Calculated properties

Calculations on cleavage along a (111) plane doped with As at Cu sites in copper (Fm-3m, cubic) (As areal density 4.52 nm⁻², i.e. 1 per 4 in-plane primitive cells, uncharged cell, interlayer spacing 2.06 Å at the cut) with DFT (r2SCAN) (remark: not checked against measurements) yield a change in unrelaxed cleavage energy per As atom with respect to the pristine crystal of -1.21 eV, a σ_max of the rigid traction–separation curve of 16.5 GPa and a relative change in peak traction with respect to the pure crystal of -26.0 %.
Calculations on cleavage through a sheet of As on Co sites in the (0001) plane of Co (P63/mmc) (4.78 As per nm² or 1 per 4 primitive cells of the plane, neutral cell, cut between atomic planes 1.98 Å apart) with r²SCAN+rVV10 on rescaled PBEsol geometries (remark: not checked against measurements) yield a change in unrelaxed cleavage energy per As atom with respect to the pristine crystal of -1.62 eV, a rigid-block cohesive strength estimated at the separation of maximum traction in PBEsol of 27.4 GPa and a relative shift of the maximum traction from the pure-crystal value, estimated at the opening of maximum traction in PBEsol of -25.7 %.